Simulation summary

Q: What does rMS-RPBEl give for InGa2PSb2 in P3m1, No. 156 (at 4 GPa)?
A: The electronic density of states near the Fermi level (within about 0.2 eV) is 0.079 states/eV per atom.

Task: estimate the GGA-PBEsol result for LaCu3Ge in Cm, No. 8.
Answer: electronic density of states near the Fermi level (within about 0.2 eV) 0.611 states/eV per atom, ħω_p (directional average) 4.469 eV and directionally averaged resistivity–mean free path product 12.52 10⁻¹⁶ Ω m²